{"formula": "MgSiF6", "sg": "R-3", "case": "gap: HSE06, wavelength: 157, thickness: 500", "xc": "r2SCAN with independent particles and HSE06's gap, at 157 nm", "refractive index at 157 nm, if that lies below the direct gap": 1.42, "birefringence at 157 nm, if that lies below the direct gap": 0.001}